DFT results

Crystal, Symmetry, Functional, Remark, Result
monoclinic Ni2La2O5, C2/c, r2SCAN+U, without scattering by spins, "lattice thermal conductivity along the a axis at 300 K from the Boltzmann transport equation with r2SCAN+U 3.36 W m-1 K-1; r2SCAN+U phonon thermal conductivity in the b direction at 300 K from the Boltzmann transport equation 2.44 W m-1 K-1; lattice thermal conductivity along the c axis at 300 K (BTE, r2SCAN+U) 2.99 W m-1 K-1; maximum directional κL at 300 K from the r2SCAN+U phonon Boltzmann transport equation 3.39 W m-1 K-1; average κL at 300 K without isotope scattering (r2SCAN+U, phonon BTE) 2.94 W m-1 K-1"
monoclinic VTaTiO6, Pc, r2SCAN+U, without scattering by spins, "lattice thermal conductivity along the a axis at 300 K from the Boltzmann transport equation with r2SCAN+U 5.16 W m-1 K-1; r2SCAN+U phonon thermal conductivity in the b direction at 300 K from the Boltzmann transport equation 4.25 W m-1 K-1; lattice thermal conductivity along the c axis at 300 K (BTE, r2SCAN+U) 3.43 W m-1 K-1; maximum directional κL at 300 K from the r2SCAN+U phonon Boltzmann transport equation 5.26 W m-1 K-1; average κL at 300 K without isotope scattering (r2SCAN+U, phonon BTE) 4.31 W m-1 K-1"
Mg2Ni3O8, C2/m, r2SCAN+U, -, "lattice thermal conductivity along the a axis at 300 K from the Boltzmann transport equation with r2SCAN+U 17.83 W m-1 K-1; r2SCAN+U phonon thermal conductivity in the b direction at 300 K from the Boltzmann transport equation 29.67 W m-1 K-1; lattice thermal conductivity along the c axis at 300 K (BTE, r2SCAN+U) 30.00 W m-1 K-1; maximum directional κL at 300 K from the r2SCAN+U phonon Boltzmann transport equation 30.09 W m-1 K-1; MFP above which phonons contribute half of κL at 300 K from the Boltzmann transport equation with r²SCAN+U 69.6 nm; average κL at 300 K without isotope scattering (r2SCAN+U, phonon BTE) 25.79 W m-1 K-1"
CoCrB2O6, C2/c, r2SCAN+U, without scattering by spins, "lattice thermal conductivity along the a axis at 300 K from the Boltzmann transport equation with r2SCAN+U 30.45 W m-1 K-1; r2SCAN+U phonon thermal conductivity in the b direction at 300 K from the Boltzmann transport equation 32.76 W m-1 K-1; lattice thermal conductivity along the c axis at 300 K (BTE, r2SCAN+U) 40.61 W m-1 K-1; maximum directional κL at 300 K from the r2SCAN+U phonon Boltzmann transport equation 40.79 W m-1 K-1; average κL at 300 K without isotope scattering (r2SCAN+U, phonon BTE) 34.62 W m-1 K-1"
hexagonal Mo3Mg2O8, P6_3mc, r2SCAN+U, -, "lattice thermal conductivity along the a axis at 300 K from the Boltzmann transport equation with r2SCAN+U 22.63 W m-1 K-1; r2SCAN+U phonon thermal conductivity in the b direction at 300 K from the Boltzmann transport equation 22.63 W m-1 K-1; lattice thermal conductivity along the c axis at 300 K (BTE, r2SCAN+U) 12.07 W m-1 K-1; maximum directional κL at 300 K from the r2SCAN+U phonon Boltzmann transport equation 22.63 W m-1 K-1; MFP above which phonons contribute half of κL at 300 K from the Boltzmann transport equation with r²SCAN+U 78.2 nm; average κL at 300 K without isotope scattering (r2SCAN+U, phonon BTE) 20.16 W m-1 K-1"
rhombohedral Ni4MgO8, R-3m, r2SCAN+U, without scattering by spins, "lattice thermal conductivity along the a axis at 300 K from the Boltzmann transport equation with r2SCAN+U 44.46 W m-1 K-1; r2SCAN+U phonon thermal conductivity in the b direction at 300 K from the Boltzmann transport equation 44.46 W m-1 K-1; lattice thermal conductivity along the c axis at 300 K (BTE, r2SCAN+U) 9.68 W m-1 K-1; maximum directional κL at 300 K from the r2SCAN+U phonon Boltzmann transport equation 44.46 W m-1 K-1; average κL at 300 K without isotope scattering (r2SCAN+U, phonon BTE) 34.19 W m-1 K-1"
monoclinic ScCu2O4, C2/c, r2SCAN+U, without scattering by spins, "lattice thermal conductivity along the a axis at 300 K from the Boltzmann transport equation with r2SCAN+U 15.08 W m-1 K-1; r2SCAN+U phonon thermal conductivity in the b direction at 300 K from the Boltzmann transport equation 11.42 W m-1 K-1; lattice thermal conductivity along the c axis at 300 K (BTE, r2SCAN+U) 15.48 W m-1 K-1; maximum directional κL at 300 K from the r2SCAN+U phonon Boltzmann transport equation 15.82 W m-1 K-1; average κL at 300 K without isotope scattering (r2SCAN+U, phonon BTE) 13.42 W m-1 K-1"
double perovskite WFeCa2O6, P2_1/c, r2SCAN+U, without scattering by spins, "lattice thermal conductivity along the a axis at 300 K from the Boltzmann transport equation with r2SCAN+U 4.11 W m-1 K-1; r2SCAN+U phonon thermal conductivity in the b direction at 300 K from the Boltzmann transport equation 3.83 W m-1 K-1; lattice thermal conductivity along the c axis at 300 K (BTE, r2SCAN+U) 4.81 W m-1 K-1; maximum directional κL at 300 K from the r2SCAN+U phonon Boltzmann transport equation 4.87 W m-1 K-1; average κL at 300 K without isotope scattering (r2SCAN+U, phonon BTE) 4.25 W m-1 K-1"
orthorhombic VMgSiO4, Pnma, r2SCAN+U, without scattering by spins, "lattice thermal conductivity along the a axis at 300 K from the Boltzmann transport equation with r2SCAN+U 7.65 W m-1 K-1; r2SCAN+U phonon thermal conductivity in the b direction at 300 K from the Boltzmann transport equation 12.02 W m-1 K-1; lattice thermal conductivity along the c axis at 300 K (BTE, r2SCAN+U) 15.64 W m-1 K-1; maximum directional κL at 300 K from the r2SCAN+U phonon Boltzmann transport equation 15.64 W m-1 K-1; average κL at 300 K without isotope scattering (r2SCAN+U, phonon BTE) 11.93 W m-1 K-1"
rhombohedral copper germanate (CuGeO3), R-3, r2SCAN+U, without scattering by spins, "lattice thermal conductivity along the a axis at 300 K from the Boltzmann transport equation with r2SCAN+U 3.04 W m-1 K-1; r2SCAN+U phonon thermal conductivity in the b direction at 300 K from the Boltzmann transport equation 3.04 W m-1 K-1; lattice thermal conductivity along the c axis at 300 K (BTE, r2SCAN+U) 3.81 W m-1 K-1; maximum directional κL at 300 K from the r2SCAN+U phonon Boltzmann transport equation 3.81 W m-1 K-1; average κL at 300 K without isotope scattering (r2SCAN+U, phonon BTE) 3.32 W m-1 K-1"
tetragonal NiMgO2, I4_1/amd, r2SCAN+U, without scattering by spins, "lattice thermal conductivity along the a axis at 300 K from the Boltzmann transport equation with r2SCAN+U 37.98 W m-1 K-1; r2SCAN+U phonon thermal conductivity in the b direction at 300 K from the Boltzmann transport equation 37.98 W m-1 K-1; lattice thermal conductivity along the c axis at 300 K (BTE, r2SCAN+U) 35.71 W m-1 K-1; maximum directional κL at 300 K from the r2SCAN+U phonon Boltzmann transport equation 37.98 W m-1 K-1; average κL at 300 K without isotope scattering (r2SCAN+U, phonon BTE) 38.28 W m-1 K-1"
tetragonal copper bismuthate (Bi2CuO4), P4/ncc, r2SCAN+U, without scattering by spins, "lattice thermal conductivity along the a axis at 300 K from the Boltzmann transport equation with r2SCAN+U 4.64 W m-1 K-1; r2SCAN+U phonon thermal conductivity in the b direction at 300 K from the Boltzmann transport equation 4.64 W m-1 K-1; lattice thermal conductivity along the c axis at 300 K (BTE, r2SCAN+U) 5.69 W m-1 K-1; maximum directional κL at 300 K from the r2SCAN+U phonon Boltzmann transport equation 5.69 W m-1 K-1; average κL at 300 K without isotope scattering (r2SCAN+U, phonon BTE) 5.00 W m-1 K-1"
AlTi(BO3)2, P2/c, r2SCAN+U, without scattering by spins, "lattice thermal conductivity along the a axis at 300 K from the Boltzmann transport equation with r2SCAN+U 16.95 W m-1 K-1; r2SCAN+U phonon thermal conductivity in the b direction at 300 K from the Boltzmann transport equation 15.31 W m-1 K-1; lattice thermal conductivity along the c axis at 300 K (BTE, r2SCAN+U) 13.11 W m-1 K-1; maximum directional κL at 300 K from the r2SCAN+U phonon Boltzmann transport equation 17.76 W m-1 K-1; average κL at 300 K without isotope scattering (r2SCAN+U, phonon BTE) 15.57 W m-1 K-1"
tetragonal VMgO2, I4_1/amd, r2SCAN+U, without scattering by spins, "lattice thermal conductivity along the a axis at 300 K from the Boltzmann transport equation with r2SCAN+U 33.80 W m-1 K-1; r2SCAN+U phonon thermal conductivity in the b direction at 300 K from the Boltzmann transport equation 33.80 W m-1 K-1; lattice thermal conductivity along the c axis at 300 K (BTE, r2SCAN+U) 32.64 W m-1 K-1; maximum directional κL at 300 K from the r2SCAN+U phonon Boltzmann transport equation 33.80 W m-1 K-1; average κL at 300 K without isotope scattering (r2SCAN+U, phonon BTE) 34.10 W m-1 K-1"
orthorhombic vanadium monoxide (VO), Cmcm, r2SCAN+U, without scattering by spins, "lattice thermal conductivity along the a axis at 300 K from the Boltzmann transport equation with r2SCAN+U 40.74 W m-1 K-1; r2SCAN+U phonon thermal conductivity in the b direction at 300 K from the Boltzmann transport equation 33.55 W m-1 K-1; lattice thermal conductivity along the c axis at 300 K (BTE, r2SCAN+U) 31.60 W m-1 K-1; maximum directional κL at 300 K from the r2SCAN+U phonon Boltzmann transport equation 40.74 W m-1 K-1; average κL at 300 K without isotope scattering (r2SCAN+U, phonon BTE) 35.32 W m-1 K-1"
monoclinic V2ThCaO8, C2/c, r2SCAN+U, -, "lattice thermal conductivity along the a axis at 300 K from the Boltzmann transport equation with r2SCAN+U 4.11 W m-1 K-1; r2SCAN+U phonon thermal conductivity in the b direction at 300 K from the Boltzmann transport equation 3.18 W m-1 K-1; lattice thermal conductivity along the c axis at 300 K (BTE, r2SCAN+U) 3.76 W m-1 K-1; maximum directional κL at 300 K from the r2SCAN+U phonon Boltzmann transport equation 4.12 W m-1 K-1; MFP above which phonons contribute half of κL at 300 K from the Boltzmann transport equation with r²SCAN+U 32.2 nm; average κL at 300 K without isotope scattering (r2SCAN+U, phonon BTE) 3.56 W m-1 K-1"
RaCu2O4, Cmmm, r2SCAN+U, -, "lattice thermal conductivity along the a axis at 300 K from the Boltzmann transport equation with r2SCAN+U 24.74 W m-1 K-1; r2SCAN+U phonon thermal conductivity in the b direction at 300 K from the Boltzmann transport equation 3.63 W m-1 K-1; lattice thermal conductivity along the c axis at 300 K (BTE, r2SCAN+U) 4.79 W m-1 K-1; maximum directional κL at 300 K from the r2SCAN+U phonon Boltzmann transport equation 24.74 W m-1 K-1; MFP above which phonons contribute half of κL at 300 K from the Boltzmann transport equation with r²SCAN+U 14.3 nm; average κL at 300 K without isotope scattering (r2SCAN+U, phonon BTE) 11.18 W m-1 K-1"
tetragonal CoBe2CuO4, I-4, r2SCAN+U, without scattering by spins, "lattice thermal conductivity along the a axis at 300 K from the Boltzmann transport equation with r2SCAN+U 12.67 W m-1 K-1; r2SCAN+U phonon thermal conductivity in the b direction at 300 K from the Boltzmann transport equation 12.67 W m-1 K-1; lattice thermal conductivity along the c axis at 300 K (BTE, r2SCAN+U) 11.60 W m-1 K-1; maximum directional κL at 300 K from the r2SCAN+U phonon Boltzmann transport equation 12.67 W m-1 K-1; average κL at 300 K without isotope scattering (r2SCAN+U, phonon BTE) 12.39 W m-1 K-1"
monoclinic WSi2O6, C2/c, r2SCAN+U, without scattering by spins, "lattice thermal conductivity along the a axis at 300 K from the Boltzmann transport equation with r2SCAN+U 5.46 W m-1 K-1; r2SCAN+U phonon thermal conductivity in the b direction at 300 K from the Boltzmann transport equation 4.04 W m-1 K-1; lattice thermal conductivity along the c axis at 300 K (BTE, r2SCAN+U) 7.79 W m-1 K-1; maximum directional κL at 300 K from the r2SCAN+U phonon Boltzmann transport equation 7.79 W m-1 K-1; average κL at 300 K without isotope scattering (r2SCAN+U, phonon BTE) 5.68 W m-1 K-1"
orthorhombic MoInO4, Cmmm, r2SCAN+U, without scattering by spins, "lattice thermal conductivity along the a axis at 300 K from the Boltzmann transport equation with r2SCAN+U 14.26 W m-1 K-1; r2SCAN+U phonon thermal conductivity in the b direction at 300 K from the Boltzmann transport equation 9.74 W m-1 K-1; lattice thermal conductivity along the c axis at 300 K (BTE, r2SCAN+U) 27.94 W m-1 K-1; maximum directional κL at 300 K from the r2SCAN+U phonon Boltzmann transport equation 27.94 W m-1 K-1; average κL at 300 K without isotope scattering (r2SCAN+U, phonon BTE) 17.49 W m-1 K-1"
triclinic MoK3O4, P-1, r2SCAN+U, without scattering by spins, "lattice thermal conductivity along the a axis at 300 K from the Boltzmann transport equation with r2SCAN+U 1.66 W m-1 K-1; r2SCAN+U phonon thermal conductivity in the b direction at 300 K from the Boltzmann transport equation 1.46 W m-1 K-1; lattice thermal conductivity along the c axis at 300 K (BTE, r2SCAN+U) 1.17 W m-1 K-1; maximum directional κL at 300 K from the r2SCAN+U phonon Boltzmann transport equation 1.86 W m-1 K-1; average κL at 300 K without isotope scattering (r2SCAN+U, phonon BTE) 1.48 W m-1 K-1"
orthorhombic Ta4Cu2O11, P2_12_12_1, r2SCAN+U, -, "lattice thermal conductivity along the a axis at 300 K from the Boltzmann transport equation with r2SCAN+U 1.26 W m-1 K-1; r2SCAN+U phonon thermal conductivity in the b direction at 300 K from the Boltzmann transport equation 1.16 W m-1 K-1; lattice thermal conductivity along the c axis at 300 K (BTE, r2SCAN+U) 1.56 W m-1 K-1; maximum directional κL at 300 K from the r2SCAN+U phonon Boltzmann transport equation 1.56 W m-1 K-1; MFP above which phonons contribute half of κL at 300 K from the Boltzmann transport equation with r²SCAN+U 2.9 nm; average κL at 300 K without isotope scattering (r2SCAN+U, phonon BTE) 1.34 W m-1 K-1"
orthorhombic Mn2CoKO6, Cmcm, r2SCAN+U, without scattering by spins, "lattice thermal conductivity along the a axis at 300 K from the Boltzmann transport equation with r2SCAN+U 28.34 W m-1 K-1; r2SCAN+U phonon thermal conductivity in the b direction at 300 K from the Boltzmann transport equation 32.69 W m-1 K-1; lattice thermal conductivity along the c axis at 300 K (BTE, r2SCAN+U) 1.74 W m-1 K-1; maximum directional κL at 300 K from the r2SCAN+U phonon Boltzmann transport equation 32.69 W m-1 K-1; average κL at 300 K without isotope scattering (r2SCAN+U, phonon BTE) 20.99 W m-1 K-1"
orthorhombic WScO4, Cmmm, r2SCAN+U, without scattering by spins, "lattice thermal conductivity along the a axis at 300 K from the Boltzmann transport equation with r2SCAN+U 16.14 W m-1 K-1; r2SCAN+U phonon thermal conductivity in the b direction at 300 K from the Boltzmann transport equation 14.08 W m-1 K-1; lattice thermal conductivity along the c axis at 300 K (BTE, r2SCAN+U) 31.84 W m-1 K-1; maximum directional κL at 300 K from the r2SCAN+U phonon Boltzmann transport equation 31.84 W m-1 K-1; average κL at 300 K without isotope scattering (r2SCAN+U, phonon BTE) 20.79 W m-1 K-1"
Tm2Cu(SO4)2(TeO3)2, P-1, r2SCAN+U, without scattering by spins, "lattice thermal conductivity along the a axis at 300 K from the Boltzmann transport equation with r2SCAN+U 2.41 W m-1 K-1; r2SCAN+U phonon thermal conductivity in the b direction at 300 K from the Boltzmann transport equation 1.62 W m-1 K-1; lattice thermal conductivity along the c axis at 300 K (BTE, r2SCAN+U) 1.76 W m-1 K-1; maximum directional κL at 300 K from the r2SCAN+U phonon Boltzmann transport equation 2.48 W m-1 K-1; average κL at 300 K without isotope scattering (r2SCAN+U, phonon BTE) 2.02 W m-1 K-1"
tetragonal TaMnBa2O6, I4/mmm, r2SCAN+U, without scattering by spins, "lattice thermal conductivity along the a axis at 300 K from the Boltzmann transport equation with r2SCAN+U 7.64 W m-1 K-1; r2SCAN+U phonon thermal conductivity in the b direction at 300 K from the Boltzmann transport equation 7.64 W m-1 K-1; lattice thermal conductivity along the c axis at 300 K (BTE, r2SCAN+U) 5.28 W m-1 K-1; maximum directional κL at 300 K from the r2SCAN+U phonon Boltzmann transport equation 7.64 W m-1 K-1; average κL at 300 K without isotope scattering (r2SCAN+U, phonon BTE) 6.88 W m-1 K-1"
triclinic Ta2CrZn2O8, P-1, r2SCAN+U, without scattering by spins, "lattice thermal conductivity along the a axis at 300 K from the Boltzmann transport equation with r2SCAN+U 4.78 W m-1 K-1; r2SCAN+U phonon thermal conductivity in the b direction at 300 K from the Boltzmann transport equation 3.52 W m-1 K-1; lattice thermal conductivity along the c axis at 300 K (BTE, r2SCAN+U) 2.94 W m-1 K-1; maximum directional κL at 300 K from the r2SCAN+U phonon Boltzmann transport equation 4.92 W m-1 K-1; average κL at 300 K without isotope scattering (r2SCAN+U, phonon BTE) 3.70 W m-1 K-1"
monoclinic Mo4BiLu7O24, C2, r2SCAN+U, -, "lattice thermal conductivity along the a axis at 300 K from the Boltzmann transport equation with r2SCAN+U 1.90 W m-1 K-1; r2SCAN+U phonon thermal conductivity in the b direction at 300 K from the Boltzmann transport equation 1.88 W m-1 K-1; lattice thermal conductivity along the c axis at 300 K (BTE, r2SCAN+U) 2.38 W m-1 K-1; maximum directional κL at 300 K from the r2SCAN+U phonon Boltzmann transport equation 2.57 W m-1 K-1; MFP above which phonons contribute half of κL at 300 K from the Boltzmann transport equation with r²SCAN+U 21.4 nm; Γ_4ph/Γ_total of heat-carrying phonons at 300 K (r2SCAN+U, BTE) 7.5 %"
monoclinic Cu3O5B, P2_1/c, r2SCAN+U, without scattering by spins, "lattice thermal conductivity along the a axis at 300 K from the Boltzmann transport equation with r2SCAN+U 4.15 W m-1 K-1; r2SCAN+U phonon thermal conductivity in the b direction at 300 K from the Boltzmann transport equation 5.05 W m-1 K-1; lattice thermal conductivity along the c axis at 300 K (BTE, r2SCAN+U) 5.40 W m-1 K-1; maximum directional κL at 300 K from the r2SCAN+U phonon Boltzmann transport equation 5.95 W m-1 K-1; average κL at 300 K without isotope scattering (r2SCAN+U, phonon BTE) 4.94 W m-1 K-1"
hexagonal ScMnO3, -, r2SCAN+U, without scattering by spins, "lattice thermal conductivity along the a axis at 300 K from the Boltzmann transport equation with r2SCAN+U 7.37 W m-1 K-1; r2SCAN+U phonon thermal conductivity in the b direction at 300 K from the Boltzmann transport equation 7.37 W m-1 K-1; lattice thermal conductivity along the c axis at 300 K (BTE, r2SCAN+U) 12.12 W m-1 K-1; maximum directional κL at 300 K from the r2SCAN+U phonon Boltzmann transport equation 12.12 W m-1 K-1; average κL at 300 K without isotope scattering (r2SCAN+U, phonon BTE) 8.96 W m-1 K-1"
monoclinic Ni4VO8PF2, P2_1, r2SCAN+U, without scattering by spins, "lattice thermal conductivity along the a axis at 300 K from the Boltzmann transport equation with r2SCAN+U 5.45 W m-1 K-1; r2SCAN+U phonon thermal conductivity in the b direction at 300 K from the Boltzmann transport equation 4.22 W m-1 K-1; lattice thermal conductivity along the c axis at 300 K (BTE, r2SCAN+U) 6.29 W m-1 K-1; maximum directional κL at 300 K from the r2SCAN+U phonon Boltzmann transport equation 6.81 W m-1 K-1; average κL at 300 K without isotope scattering (r2SCAN+U, phonon BTE) 5.52 W m-1 K-1"
orthorhombic manganese selenite (MnSeO3), Pnma, r2SCAN+U, without scattering by spins, "lattice thermal conductivity along the a axis at 300 K from the Boltzmann transport equation with r2SCAN+U 3.46 W m-1 K-1; r2SCAN+U phonon thermal conductivity in the b direction at 300 K from the Boltzmann transport equation 3.67 W m-1 K-1; lattice thermal conductivity along the c axis at 300 K (BTE, r2SCAN+U) 3.57 W m-1 K-1; maximum directional κL at 300 K from the r2SCAN+U phonon Boltzmann transport equation 3.67 W m-1 K-1; average κL at 300 K without isotope scattering (r2SCAN+U, phonon BTE) 3.59 W m-1 K-1"